trigonal W₃Se₂Te₄ (P3m1), substitutional arsenic impurity at the selenium site (site 2 of 2), on 1 of 8 sublattice sites
functional: r2SCAN+rVV10
cell length a: 3.459 Å
lattice parameter c: 21.32 Å
average of the 3 shortest interatomic distances from the doping site: 2.550 Å
relative change in volume per atom: -0.331 %

Sc6BiSb2Se3 (C2/m)
functional: r2SCAN
polycrystalline transverse sound velocity: 2.827 km/s
Debye temperature Θ_D from the average sound velocity: 328.0 K